crystal & space group & method & remark & result \\
\hline
Mg4HfAg & P4/mmm & r2SCAN+rVV10 & doubtful: it relaxed to a cell whose proportions differ from the given one's by over 8% & D(E) averaged from about 0.2 eV below to about 0.2 eV above E_F 0.462 states/eV per atom \\
LaMnFeSi2 & I-4m2 & r2SCAN & - & min. optical phonon freq. at Γ (imag. as negative) 127.0 1/cm \\